According to SCAN+rVV10, TaNi6In (space group #187) has a calculated VBM–CBM gap of 0.00 eV. According to B1WC, BiSbSTeSe (space group Cm) (+2% biaxial strain in the (100) plane, other dimensions held) has a calculated VBM–CBM gap of 0.76 eV. At the revPBE0 level, Cd2HgSe3 (space group #9) shows a calculated VBM–CBM gap of 1.62 eV. According to PBEsol+DMFT, Zr2VN (space group #71) has a calculated VBM–CBM gap of 0.00 eV. At the HSE06 level, TlCuS (space group P4/nmm) (on the lattice of TlCuSe) shows a calculated VBM–CBM gap of 1.11 eV. According to BEEF-vdW, HgZn2CdSSe3 (space group #8) (-1.5% biaxial strain in the (001) plane) has a calculated VBM–CBM gap of 0.27 eV. At the B3PW91 level, CdHg4S3Te2 (space group R3m) shows a calculated VBM–CBM gap of 0.00 eV. According to HSE06, CrAu3 (space group #221) (remark: not the ground state) has a calculated VBM–CBM gap of 0.00 eV.